crystal, case, functional, remark, result
β-Si3N4(0001) with 6.0 NH2 and 6.0 NH per nm², "etch step (*N)SiF3 + Cl2(g) → *NCl + SiClF3(g) (Cl2 breaking the last Si-N back bond; once the site has reacted with 2 HF; the site also has a dative bond), 1.50 nm² cell", r²SCAN+rVV10, the reference surface relaxed to a lower form, computed gap of the thin slab with its surface states (before the step) 4.06 eV
α-cristobalite SiO₂ cut along the (101) plane and hydroxylated to 4.9 Q³ Si–OH groups per nm², "etch step (*CH2)2(*O)SiF + HF(g) + H2O(g) → (*CH2)2SiF2 + *OH + H2O(g) (HF breaking the Si-O back bond, with H2O as the proton's relay; CH2 in place of two of the site's O neighbours), simulation cell of 1.63 nm²", HSE06-D3(BJ)//r²SCAN+rVV10, the saddle covers only a later part of the step, computed gap of the thin slab with its surface states (at the transition state) 6.13 eV
"Si0.5Ge0.5(100)-(2×1), with one F on each dimer atom", "etch step F2(g) → F (on a further Ge and a further Ge) + F (on the site's own Ge), with the surface's Ge-Ge and Ge-F parted, and Ge-F formed (the first reaction of F2 near the Ge-Ge back bond of (*Ge)(*Si)GeF2; once the site has reacted with 1 F2), at a site with one Ge that starts bonded to F at 1.72, F at 1.78, Si at 2.40 and Ge at 2.43 Å, 1.22 nm² cell", HSE06-D3(BJ)//r²SCAN+rVV10, "its k-points omit Γ, so the gap may be too wide; one random arrangement of the alloy", "computed gap of the thin slab with its surface states (before the step) 1.91 eV; highest occupied level of the slab (before the step, relative to vacuum) -7.39 eV; lowest unoccupied level of the slab (before the step, relative to vacuum) -5.48 eV; computed gap of the thin slab with its surface states (with the products adsorbed) 2.01 eV"
F-terminated Si(100)-(2×1) (one F per dimer atom), "etch step (*Si)2(*SiF)SiF → the surface without it + SiF2(g) (SiF2 leaving, with its neighbour's F; doped with As; As in place of a subsurface Si, two bonds from the site), simulation cell of 1.18 nm²", HSE06-D3(BJ)//r²SCAN+rVV10, "a state is metallic, and so sensitive to the k-mesh; its electronic state is in doubt; its k-points omit Γ, so the gap may be too wide", computed gap of the thin slab with its surface states (before the step) 0.00 eV
Ge(110) with a monolayer of H (one on each outermost Ge atom), "etch step (*Ge)Ge(OH)3 + H2O(g) → *GeH + Ge(OH)4(g) (H2O breaking the last Ge-Ge back bond; once the site has reacted with 2 H2O), simulation cell of 1.36 nm²", HSE06-D3(BJ)//r²SCAN+rVV10, "its k-points omit Γ, so the gap may be too wide; may include the relief of strain in an etched pit; other bonds change too", "computed gap of the thin slab with its surface states (after the step, with any gaseous product gone) 2.52 eV; highest occupied level of the slab (after the step, with any gaseous product gone, relative to vacuum) -5.18 eV; lowest unoccupied level of the slab (after the step, with any gaseous product gone, relative to vacuum) -2.66 eV"
otherwise clean GaP(110), "reaction H2(g) + Cl* → H* + HCl(g) (exchange with a surface group; the molecule's H atom bonds to the surface group's Cl atom, and the rest of the molecule stays on the surface) at a surface Ga atom, a neighbouring P bears H, 1.25 nm² cell", HSE06-D3(BJ)//r²SCAN+rVV10, "its k-points omit Γ, so the gap may be too wide; the saddle covers only part of the step", computed gap of the thin slab with its surface states (at the transition state) 2.41 eV